First-principles data

With r2SCAN molecular dynamics, we obtain for the N PKA in Si3N4 (trisilicon tetranitride) (β-Si3N4 structure, on a threefold axis, bonded to 3 Si, 182-atom cell at 0 K, kicked about 3° off the line of one of its bonds, away from that neighbour, 58° from pointing at a bonded neighbour, 92° from the c axis, on a line that passes 1.2 Å from the N atom 2.5 Å ahead, one trajectory after a recoil of 17.2 eV) a t(E_pot,max) of 55.8 fs, a PKA displacement magnitude Δr at maximum E_pot of 2.52 Å, a d_min(N–N) reached in the cell of 1.31 Å, a closest approach between any nitrogen atom and any silicon atom in the cell of 1.49 Å and a d_min(Si–Si) reached in the cell of 2.44 Å. With DD-PBE0 on HSE06 geometries, we obtain for a tin vacancy in rutile stannic oxide (#136) (charge -2, spin 1, about Ci symmetry, nucleus: Sn with 6 O at 2.02 to 2.08 Å, 2.07 Å from the atom with the most spin, mean of 2 alike) (remark: this charge is never the stable one; the isotropic part lacks core polarization) an a_iso(¹¹⁹Sn) of 117 MHz and an anisotropic ¹¹⁹Sn hyperfine coupling constant b (A∥ = a + 2b) of 2.67 MHz. With r2SCAN+rVV10, we obtain for the reaction C2H5* → C2H4 + H* at a full inhibitor layer of iodoethane (bound by EtI → C2H5* + I*; 2.7 per nm²) on bare Cu(111) surface (1.48 nm² cell) a dTS(C–H) of the bond cleaved in the reaction of 1.65 Å, a C-Cu interatomic distance at the TS geometry (min. of 3 bonds broken in the reaction) of 2.19 Å, a longest carbon–copper distance in the transition state among the 3 such bonds broken in the reaction of 2.44 Å, a lower bound on the imaginary frequency along the reaction coordinate at the transition state of 838 cm^-1 and an Ea(with ZPE) − Ea(without ZPE) of -0.15 eV. Calculations on the adsorbed product of the step O-H* + (O)2Hf(C5H5)(NMe2)* → (O)3Hf(C5H5)* + HNMe2 (earlier: HfCp(NMe2)3 binds at O-H and loses NMe2 as HNMe2, then the grafted group loses NMe2 as HNMe2 to another O-H) on hydroxylated monoclinic HfO2(-111), with 2.3 terminal OH and 2.3 bridging OH per nm² (coverage 0.76 per nm²) with r2SCAN on r2SCAN+rVV10 geometries (remark: the product may have lower forms) yield a change in vacuum level on adsorption (after minus before) of -0.38 eV. With transition-state theory on ωB97M-V//r2SCAN+rVV10, we obtain for the reaction O-H* + Ru(dmbd)(CO)3 → O-Ru(CO)3(dmbd·H)* (Ru(dmbd)(CO)3 = tricarbonyl(2,3-dimethylbutadiene)ruthenium) on amorphous TiO2 with 4.1 OH per nm² (1.46 nm² cell, gas at 10 Pa) (remark: r2SCAN+rVV10 missed its lab check on sticking probabilities; a lower path may exist; one patch of a glass that a learned potential made) a base-10 logarithm of the reverse rate coefficient in s⁻¹ at 250 °C of 8.3. With rev-vdW-DF2//r2SCAN+rVV10, we obtain for the reaction H(surface) + 1/2 Br2(g) → Br(surface) + 1/2 H2(g) on mixed H/Br-terminated Si(111), made from the one-H-per-top-Si-atom surface by replacing 5.2 H per nm² with Br (1.15 nm² cell) (remark: r2SCAN+rVV10 missed its lab check on metals) an average reaction energy from zero to this coverage of -1.33 eV. With PBE0-D3(BJ)//ωB97X-D3(BJ), we obtain for the gas-phase dissociative electron attachment e⁻ + Si(CH2Ph)(OMe)3 → Si(CH2Ph)(OMe)2 + OCH3⁻ (remark: not checked against measurements) a thermodynamic energy threshold E_thr at 0 K of 3.55 eV. With PBE0-D3(BJ)//ωB97X-D3(BJ), we obtain for the Sc(NCO)2⁻ + NCO channel of dissociative attachment to Sc(NCO)3 in the gas phase (remark: not checked against measurements) a thermodynamic energy threshold E_thr at 0 K of 3.74 eV. With rev-vdW-DF2//r2SCAN+rVV10, we obtain for InMe2(OiPr) adsorbed on α-cristobalite SiO2(101) with 4.9 single silanols per nm² (coverage 0.61 per nm², reacted: InC5H14O (with H from the surface, on O)) (remark: the same calculation in r2SCAN+rVV10 missed its lab check; counts from the monomer, though the vapour can be largely dimers; other products may be lower) a ΔE_ads, reactive, from the gas phase (exothermic < 0) of -1.74 eV. Calculations on a free pair of neutral lithium and manganese atoms (lowest electronic state found, relative to the separate atoms) with scalar-relativistic PBE0 (remark: not checked against measurements) yield an interatomic potential at 1.3 Å of 5.912 eV, an interatomic potential at 1.4 Å of 4.378 eV, an interatomic potential at 1.5 Å of 3.271 eV, an interatomic potential at 1.6 Å of 2.433 eV, an interatomic potential at 1.8 Å of 1.276 eV and an interatomic potential at 2 Å of 0.592 eV. Calculations on interstitial N in RhAl (Pm-3m) (most stable site, N next to 2 Rh and 4 Al) with r2SCAN yield a N Bader charge of -2.09 e and a QTAIM atomic basin volume of N of 11.0 Å3. With HSE06 on r2SCAN geometries, we obtain for the 24 Zn atoms in non-crystalline In–Ga–Zn oxide with [In]:[Ga]:[Zn] = 1:3:2 (defect-free, quenched sample 4) (remark: such values missed their lab check; a learned potential made the glass) a ⁶⁷Zn C_Q magnitude averaged over all sites of 20.6 MHz, a mean absolute ⁶⁷Zn C_Q of the 20 ZnO4 sites of 20.9 MHz and a mean absolute ⁶⁷Zn C_Q of the 4 ZnO5 sites of 18.9 MHz. Calculations on the reaction Si-N + H2O → Si-OH + H-N of one molecule with one Si-N bond in hydrogenated amorphous silicon carbonitride (SiCN:H) with 39% H (modelled as Si36N22C28H54) (lowest found in a search over such bonds) with rev-vdW-DF2 on r2SCAN+rVV10 geometries (remark: barely checked against measurements; the glass is a bond-switching model; probably about 0.2 eV too low, to judge by coupled cluster on molecules) yield a ΔE‡ (relative to the separated gas molecule and glass) of 0.42 eV. With LAK on r2SCAN geometries, we obtain for an O atom (bonded to 2 In and 2 Zn at 1.99 to 2.30 Å) in non-crystalline In–Ga–Zn oxide with [In]:[Ga]:[Zn] = 4:2:3 (defect-free, quenched sample 4) (remark: such values missed their lab check; a learned potential made the glass) a C_Q (e²qQ/h) of ¹⁷O of 2.99 MHz. With LAK on r2SCAN geometries, we obtain for an O atom (bonded to 2 Ga and 1 Zn; 3.66 Å from the defect) at an O vacancy holding two H (charge 0; as two H on metals; the missing O was bonded to 2 In and 1 Ga; nearest metals Ga at 1.8 Å, In at 2.3 Å, In at 2.4 Å, Ga at 3.2 Å and Ga at 3.4 Å) in amorphous InGaZnO4 of low density (5.24 g/cm³) (remark: such values missed their lab check; a learned potential made the glass) a C_Q (e²qQ/h) of ¹⁷O of 4.90 MHz. Calculations on an yttrium vacancy in cubic yttrium(III) oxide (#206) (in its lowest form at each charge) with r2SCAN (remark: not checked against measurements) yield a relaxation volume of the defect with charge 0 of 4.4 Å3. Calculations on interstitial tungsten in AlN (aluminium nitride) (neutral, averaged over directions) with r2SCAN + T-matrix and Boltzmann transport (remark: this method missed its lab check; rough, as it's largely extrapolated to long waves) yield a kL (300 K, defect conc. 1e21 cm⁻³) of 21.2 W/m·K. Calculations on an isolated pair of neutral Rh and Te atoms (lowest electronic state found, head-on collision, by centre-of-mass energy) with scalar-relativistic Hartree-Fock (remark: not checked against measurements) yield a classical turning point at 1 eV of 2.106 Å, a classical turning point at 3 eV of 1.979 Å, a classical turning point at 10 eV of 1.753 Å, a classical turning point at 30 eV of 1.510 Å, a classical turning point at 100 eV of 1.234 Å and a classical turning point at 300 eV of 0.975 Å. Calculations on the gas-phase dissociative ionization e⁻ + Mg(vinyl)2 → Mg(vinyl) + C2H3⁺ + 2 e⁻ with ωB97M-V//ωB97X-D3(BJ) (remark: not checked against measurements) yield a thermodynamic energy threshold E_thr at 0 K of 11.61 eV. Calculations on phosphorus substituting for antimony in GaSb (gallium(III) antimonide) (neutral) with PBEsol (partly with r2SCAN force constants) + T-matrix and Boltzmann transport (remark: the same calculation in r2SCAN missed its lab check; the host's gap nearly or wholly closes in this functional) yield a phononic thermal conductivity at 300 K with 1 × 10¹⁷ defects per cubic centimeter of 29.9 W/m·K, a phononic thermal conductivity at 300 K with 1 × 10¹⁸ defects per cubic centimeter of 29.8 W/m·K, a 300 K lattice thermal conductivity at a defect density of 1E19 cm-3 of 28.6 W/m·K, a κL at 300 K with 1 × 10²⁰ defects/cm³ of 21.6 W/m·K and a kL (300 K, defect conc. 1e21 cm⁻³) of 9.97 W/m·K. Calculations on thermal ALD of Ru on Ru(0001) from Ru(CH2CHCH2)2(cod), then CH3OH (doses: 10 Pa for 2 s then 100 Pa for 10 s, with 5 s purges, cod: 1,5-cyclooctadiene) with a mean-field microkinetic model on RPBE//rev-vdW-DF2 (worse than guessing on published processes) (remark: this model missed its lab check; the model has no sink for the precursor's carbon, so any that stays limits growth; no growth of Ru; that may be false, as this functional puts deposition too far uphill) yield a net growth per cycle (GPC) of Ru at 100 °C of 0.00 atoms/nm², a net growth per cycle (GPC) of Ru at 200 °C of 0.00 atoms/nm², a net growth per cycle (GPC) of Ru at 300 °C of 0.00 atoms/nm² and a net growth per cycle (GPC) of Ru at 400 °C of 0.00 atoms/nm². Calculations on an unsupported 8-cation-layer Hf0.5Zr0.5O2 (011) slab cleaved from the monoclinic P21/c phase (Hf and Zr in alternate planes, at -1.5% biaxial strain, bare) with r2SCAN+rVV10 (remark: not checked against measurements) yield an effective coordination number in cation layer 1, counted from the surface with the higher vacuum level of 5.2, an effective coordination number in cation layer 2, counted from the surface with the higher vacuum level of 6.0, an effective coordination number in cation layer 3, counted from the surface with the higher vacuum level of 6.7, an effective coordination number in cation layer 4, counted from the surface with the higher vacuum level of 6.7, an effective coordination number in cation layer 5, counted from the surface with the higher vacuum level of 6.7 and an effective coordination number in cation layer 6, counted from the surface with the higher vacuum level of 6.7. Calculations on MoO2Cl2 adsorbed on bare cubic TaN(100), distorted (1.54 nm² cell) with RPBE//r2SCAN+rVV10 (remark: not checked against measurements; its electronic state is in doubt; the ideal slab's distortion is peculiar to this cell) yield an E_ads of the molecule (negative = bound) of -4.03 eV. Calculations on the gas-phase oxidative addition Ir(MeCp) + CH4 → IrH(MeCp)(CH3) with PW6B95-D3(BJ)//ωB97X-D3(BJ) (remark: the same calculation in ωB97M-V missed its lab check on transition metals' reaction enthalpies; strong spin-orbit coupling is left out) yield an enthalpy change of the reaction at 298 K of -209.0 kJ mol⁻¹. With B2GP-PLYP-D3(BJ)//ωB97X-D3(BJ), we obtain for the gas-phase dissociative ionization e⁻ + GaMe(NMe3) → Ga(NMe3)⁺ + CH3 + 2 e⁻ (remark: not checked against measurements) a thermodynamic energy threshold E_thr at 0 K of 7.23 eV. Calculations on SiI2CH3(ads) → SiICH3(ads) + I(ads) on Si-terminated C54-phase TiSi2(111) with rev-vdW-DF2 (remark: this method missed its lab check) yield an Ea from the adsorbed reactant of 0.11 eV. With r2SCAN, we obtain for InP (indium(III) phosphide) (#216) (in tension along [110], other stresses relaxed) an E_strain at tensile strain ε = 15% of 126.2 meV atom⁻¹, an E_strain at tensile strain ε = 17.5% of 162.7 meV atom⁻¹, an E_strain at tensile strain ε = 20% of 200.8 meV atom⁻¹, an E_strain at tensile strain ε = 22.5% of 239.8 meV atom⁻¹, an E_strain at tensile strain ε = 24.1% of 264.3 meV atom⁻¹ and an E_strain at tensile strain ε = 25% of 278.4 meV atom⁻¹. With scalar-relativistic LDA, we obtain for a free pair of neutral vanadium and arsenic atoms (lowest electronic state found, relative to the separate atoms) (remark: not checked against measurements) an interatomic potential at 1.2 Å of 39.24 eV, an interatomic potential at 1.3 Å of 23.72 eV, an interatomic potential at 1.4 Å of 13.91 eV, an interatomic potential at 1.5 Å of 7.517 eV, an interatomic potential at 1.6 Å of 2.885 eV and an interatomic potential at 1.8 Å of -1.957 eV. With r2SCAN+rVV10, we obtain for tetragonal (P42/nmc) Hf0.5Zr0.5O2 (clamped to the polar phase's (101) plane at +3% biaxial strain, in its own lowest orientation, one quasi-random Hf16Zr16O64 cell) (remark: the tetragonal cell is distorted, and is tetragonal only on average) a mean Born effective charge on Hf atoms of 5.21 e, a mean Born effective charge on Zr atoms of 5.31 e and a mean Born effective charge on O atoms of -2.63 e. Calculations on gaseous MoO(NH2)⁺ (triplet, cation of: amidooxomolybdenum) with ωB97X-D3(BJ) yield a zero-point vibrational energy of 0.761 eV, a lowest harmonic vibrational wavenumber of 208 cm^-1 and a maximum harmonic wavenumber ν̃_max of 3605 cm^-1. Calculations on the reaction Zr-O + H2O → Zr-OH + H-O of one molecule with one Zr-O bond in ZrSiO4 (amorphous) (at one 2.07 Å bond picked for a low transition state, with the attacked Zr bonded to 5 O, and the leaving O to 3 Zr at angles of 99° and 155° to the bond) with r2SCAN+rVV10 (remark: a learned potential made the glass; other bonds change too; the attacked bond doesn't fully break) yield a zero-point energy correction to the transition-state energy relative to the free gas and the empty glass of 0.00 eV and a ZPE correction to the reaction energy (from the gas-phase molecule and pristine glass) of 0.12 eV. With rev-vdW-DF2, we obtain for the BBB adsorbate on the Ni/Si-terminated NiSi(111) facet (remark: the surface itself rearranges) a Bader charge on the adsorbate (net) of -1.96 e, a ΔΦ_ads at an area of 1.16 nm² per adsorbate of 0.02 eV and a highest-frequency harmonic mode of the adsorbate of 1048 cm^-1.